compound  system  functional  remark  binding energy E<sub>b</sub> of the fluorine 1s level with respect to the vacuum level of the surface without adsorbates (calibrated to one measured line) [eV]
bare monoclinic HfO2(001)  F atom (bonded to 2 Hf of the surface; F-surface Hf 2.08 to 2.16 Å) of reacted hexafluorobutadiene (split into C4F4 (on Hf and O) and 2 × F (on Hf)), coverage 0.95 per nm²  PBEsol ΔSCF on r²SCAN+rVV10 geometries  its lab check passed, but had no case like this; the surface is metastable, as it has a lower form; other products may be lower  690.27